Q: What does PBEsol on HSE06 geometries give for a carbon antisite on the silicon site neighboring magnesium substituting for silicon in 4H-SiC (4H polytype, Si(h) and Si(k) sites, q = +1, S = 3/2, symmetry ~Cs)?
A: The integrated spin density summed over all C sites is 2.70 electrons, the integrated spin density summed over all Mg sites is 0.08 electrons and the integrated spin density summed over all Si sites is 0.22 electrons.

Task: estimate the r²SCAN molecular dynamics result for a recoiling B atom in BN (F-43m, cubic) (single 61.6 eV recoil event, 4 N nearest neighbours, 184-atom supercell at 0 K, initial velocity ~3° from [-1-1-1] and 68° from the vector to one of those neighbours, aimed to miss the N atom 4.7 Å ahead by 0.2 Å).
Answer: potential energy increase ΔU with respect to the ideal lattice after 2.04 fs 4.17 eV, potential energy increase ΔU with respect to the ideal lattice after 3.07 fs 7.52 eV, potential energy increase ΔU with respect to the ideal lattice after 4.5 fs 12.62 eV, potential energy increase ΔU with respect to the ideal lattice after 6.78 fs 18.21 eV, potential energy increase ΔU with respect to the ideal lattice after 10.09 fs 17.17 eV and potential energy increase ΔU with respect to the ideal lattice after 15 fs 37.04 eV

Q: What does RPBE give for an individual P atom on the (100) surface of Fe?
A: The d_min(adatom–Fe) at the saddle point of the lowest-energy hopping path is 2.13 Å, the vertical distance above the clean surface's outermost atom at the saddle of the minimum-barrier hop is 0.80 Å, the Bader charge at the transition state for the most favourable hop is -0.66 e and the magnitude of the adatom's Hirshfeld magnetic moment (spin only) at the easiest hop's transition state is 0.08 μ_B.

Q: What does DFT-r2SCAN give for layered hexagonal (held flat) Al0.75Sc0.25N with O on 6.25% of the anion sites and compensating vacancies on 2.08% of the cation sites (clamped to the wurtzite phase's (0001) plane at -3% biaxial strain, one quasi-random Al35Sc12N45O3 cell) (remark: not checked against measurements)?
A: The energy difference from the wurtzite film, E − E_film(wurtzite) is 512.2 meV per formula unit.

Task: estimate the ωB97M-V//ωB97X-D3(BJ) result for the gas-phase oxygen transfer WCp2 + N2O → WOCp2 + N2 (remark: spin-contaminated).
Answer: Eckart tunneling coefficient of the highest-lying TS along the singlet reaction path at 100 °C 1, Eckart tunneling coefficient of the highest-lying TS along the singlet reaction path at 200 °C 1, Eckart tunneling coefficient of the highest-lying TS along the singlet reaction path at 300 °C 1 and Eckart tunneling coefficient of the highest-lying TS along the singlet reaction path at 400 °C 1

Task: estimate the DFT-r2SCAN result for Mo at the coincidence interface of Ir(111) with Ti-terminated TiN(111) (substituting on the most compressed Ir site, one solute atom per 1.02 nm², matched at 16:13 surface cells, rotated by 13.9°, TiN strained by 0.8% and 0.8%) (remark: not checked against measurements; an idealized interface, with no sites tried inside the TiN).
Answer: solute binding energy relative to a substitutional site in bulk Ir, negative if bound 0.27 eV

Q: What does PBE0-D3(BJ)/SMD//B3LYP-D4 with no outer waters give for the reaction [MoO2(C2O4)2]²⁻ + C2H2O4 ⇌ [MoO2(C2HO4)2(C2O4)]²⁻ in aqueous solution (ligand, in any protonation state: oxalate) (remark: not checked against measurements, and ωB97M-V/SMD's mean absolute error on binding constants is 9.3 log units)?
A: The log10(Keq) at T = 25 °C is -4.6.

Q: What does PBEsol ΔSCF on HSE06 geometries give for an O atom (bonded to 3 Hf at 2.00 to 2.17 Å; 2.4 Å from the defect's centre; 7.1 Å into the amorphous HfO2 from the other interface) at an O vacancy (charge 0; 6.6 Å into the amorphous HfO2 from the interface) in a stack of HfO2/Si(001) (remark: atoms' shifts narrowly missed their lab check; one small model of the interface)?
A: The O 1s CLS vs. the same atom with the defect absent is 0.44 eV, the O 1s chemical shift due to initial-state effects, relative to the same atom in the defect-free system is 0.44 eV and the final-state relaxation contribution to the O 1s BE shift vs. the same atom with no defect is 0.00 eV.

Task: estimate the r²SCAN molecular dynamics result for one impact of a neutral 50 eV Xe atom on clean (100) surface of silicon with buckled dimers in a p(2×2) arrangement (normal impact on a slab at 0 K, aimed 0.1 Å away from the topmost Si, with a top Si atom 0.10 Å off the incident axis and another Si, 1.4 Å deep, 1.82 Å off it, signed depth from the topmost host atom, negative outward) (remark: the slab is thin for this impact; one trajectory, not a mean).
Answer: depth coordinate of the projectile at time 1.3 fs -4.14 Å, depth coordinate of the projectile at time 8.9 fs -3.49 Å, depth coordinate of the projectile at time 16.5 fs -2.84 Å, depth coordinate of the projectile at time 24.2 fs -2.19 Å, depth coordinate of the projectile at time 32.2 fs -1.55 Å and depth coordinate of the projectile at time 34 fs -1.42 Å

Q: What does TASK on r²SCAN geometries give for zinc-blende SiC (3C, F-43m) with 3.12% V substitution on the C sublattice (1.5×10²¹ dopants/cm³) (neutral dopant in a 3m configuration, repeated periodically, cell clamped at the dopant-free r2SCAN lattice, SO coupling ignored) (remark: not checked against measurements)?
A: The total spin moment per impurity is 3 μ_B, the V magnetic moment is 1.83 μ_B and the mag. moment on the atoms bonded to V is 0.03 μ_B.

Q: What does binary-encounter-Bethe (BEB) theory on G0W0 levels//ωB97X-D3(BJ) give for gaseous W(C6H6)2 (name: bis(benzene)tungsten) (remark: not checked against measurements)?
A: The kiz (Maxwellian, Te = 2 eV) is 7.6e-15 m³/s, the kiz (Maxwellian, Te = 3 eV) is 2.9e-14 m³/s, the kiz (Maxwellian, Te = 5 eV) is 1e-13 m³/s and the kiz (Maxwellian, Te = 10 eV) is 3.7e-13 m³/s.

Task: estimate the harmonic transition-state theory on r²SCAN+rVV10//rev-vdW-DF2 result for the reaction Ru(C2H5)Cp(CO)2* → Ru(CH3CH)Cp(CO)2* + H* on Ru(10-15) precovered with 4.1 C2H5 per nm² (1.69 nm² cell) (remark: the same calculation in rev-vdW-DF2 missed its lab check on clean surfaces' barriers; may be too fast, as any rise to the separated fragments isn't counted).
Answer: decadic logarithm of the forward rate coefficient in s⁻¹ at 200 °C 13.0, decadic logarithm of the forward rate coefficient in s⁻¹ at 300 °C 13.1 and decadic logarithm of the forward rate coefficient in s⁻¹ at 400 °C 13.1

Q: What does RPBE on rescaled r²SCAN geometries give for N trapped at a vacancy of Al in AlNi3 (Pm-3m, cubic) (N with 5 Ni neighbours, one Ni atom relocated onto the Al sublattice, energy includes vacancy creation, N sourced from NH3 with H2 evolved, removed Al to its pure element) (remark: not checked against measurements; run without spin, though r2SCAN would give the crystal moments)?
A: The dissolution energy neglecting zero-point vibrations is 4.09 eV and the ΔE_sol (with r2SCAN ZPE correction) is 3.70 eV.

Task: estimate the rev-vdW-DF2 result for Al(dmap)Cl2 adsorbed on Al/Cu-terminated η2-CuAl(001) (axes b < c < a) (dmap: 1-dimethylamino-2-propoxide).
Answer: internal C-O bond length of the adsorbate 1.44 Å, internal Al-N bond length of the adsorbate 2.09 Å, longest carbon-nitrogen bond length in the adsorbate 1.49 Å and longest aluminum-chlorine bond length in the adsorbate 2.44 Å

Task: estimate the DFT-r2SCAN result for iron in an interstitial position in Ge (neutral defect with 2 unpaired electrons) (remark: sensitive to a small gap between the defect's levels).
Answer: k_stretch(Fe–Ge) for the 4 nearest Ge atoms 2.5 eV/Å² and bond-stretching force constant k between Fe and its 5th through 10th closest Ge atoms 0.9 eV/Å²

Task: estimate the PBEsol on rescaled r²SCAN geometries result for the Ti-S pair (Ti on Mo's site and S on Mo's site) in Mo (Im-3m, cubic) (108-atom host supercell) (remark: not checked against measurements; only an order of magnitude, with no vibrational entropy).
Answer: log10 of the equilibrium association constant K = [XY]/([X][Y]) in dilute solution at 100 °C (pair and free-solute concentrations per host atom) 0.8 and log10 of the equilibrium association constant K = [XY]/([X][Y]) in dilute solution at 400 °C (pair and free-solute concentrations per host atom) 0.4

Q: What does PBEsol on rescaled r²SCAN geometries give for the Mg-Mg pair (Mg on Cu's site) in Cu (Fm-3m, cubic) (2.71 Å pair in a 108-site cell, parent sites 2.53 Å apart, 4 host atoms common to both first shells) (remark: the same calculation in r2SCAN missed its lab check on indium's pairs in Cu and Ag)?
A: The binding energy Eb (positive values indicate an attractive interaction) is -0.159 eV.

Task: estimate the PBE0-D3(BJ)//ωB97X-D3(BJ) result for gaseous MoO (name: molybdenum monoxide) (remark: a ground state's spin is unsure).
Answer: adiabatic electron affinity 0.92 eV

Q: What does HSE06 on r²SCAN geometries give for an O atom (bonded to 2 Ga and 1 Zn; 2.86 Å from the defect) at an O vacancy (charge +2; the missing O was bonded to 2 Ga and 1 Zn; nearest metals Zn at 2.2 Å, Ga at 2.9 Å, Ga at 3.4 Å, Ga at 3.4 Å and Zn at 3.4 Å) in Ga-Zn-O in the amorphous phase (Ga:Zn at. ratio 2:1) (remark: such values missed their lab check; a learned potential made the glass; includes a lasting rearrangement of the glass; the sign means little, as η is near 1)?
A: The ¹⁷O quadrupolar coupling constant C_Q is 4.04 MHz.

Task: estimate the PBEsol on HSE06 geometries result for magnesium substituting for indium neighboring silicon substituting for indium in c-In2O3 (charge +1, spin 1/2, on the In site with 6 O at a mean 2.18 Å and the In site with 6 O at a mean 2.19 Å, about C1 symmetry, nucleus: In with 6 O at 2.12 to 2.29 Å, 2.24 Å from the atom with the most spin) (remark: a lower, rearranged state exists).
Answer: CQ(¹¹⁵In) 138 MHz and ∫(ρ↑ − ρ↓) dV over the atom's Voronoi cell -0.004 electrons

Task: estimate the PBEsol on HSE06 geometries result for lanthanum substituting for hafnium in ferroelectric orthorhombic HfO2 (charge 0, spin 1/2, about C1 symmetry, nucleus: O with 1 O at 2.08 Å, 2 Hf at 2.09 to 2.10 Å and 1 La at 2.32 Å, with the most spin) (remark: a lower, rearranged state exists; the electron may be partly the host's own).
Answer: ¹⁷O isotropic hyperfine coupling constant -36.1 MHz, A_dip(¹⁷O) (A∥ = A_iso + 2A_dip) -69.3 MHz, electric quadrupole interaction constant eQV_zz/h of O-17 -6.63 MHz and ∫(ρ↑ − ρ↓) dV over the atom's Voronoi cell 0.432 electrons

Task: estimate the r²SCAN+rVV10 on rescaled r²SCAN geometries result for chlorine in an interstitial position in NbC (Fm-3m, cubic) (host C forced off its site and replaced there by Cl, exposed to 1 bar HCl + 1 bar H2, compound formation suppressed) (remark: not checked against measurements; the defect's cell may have distorted, which slightly raises its energy; the small cell strains the interstitial, raising its energy).
Answer: log₁₀ ceq (dissolved Cl atoms per host atom, T = 100 °C) -105.4, log₁₀ ceq (dissolved Cl atoms per host atom, T = 400 °C) -60.1 and log₁₀ ceq (dissolved Cl atoms per host atom, T = 800 °C) -39.0

Task: estimate the RPBE//rev-vdW-DF2 result for the reaction Hf(HN(CH3)2)(N(CH3)2)(NH2)(Cp)* → Hf(N(CH3)2)(NH2)(Cp)* + HN(CH3)2* on Hf/N-terminated HfN(100) (remark: the barrier may be far too high, as the path may not begin at the reactant's lowest pose; no saddle, as the path falls straight to the products).
Answer: barrier along the proposed path, relative to the adsorbed reactant 0.04 eV

Task: estimate the DFT-HSE06 result for V_Al near the interface of coherently strained Al0.5Ga0.5N on GaN(0001) (3.5 Å into Al0.5Ga0.5N from interface 2, the N-polarity (000-1) surface of GaN adjoining Al0.5Ga0.5N, 4 N first neighbours) (remark: one site in one model; the defect moves or rebonds away from this site; not converged with the cell's size; a broken-symmetry spin state; this method missed its lab check).
Answer: defect effective U parameter centered on charge state +2 -0.31 eV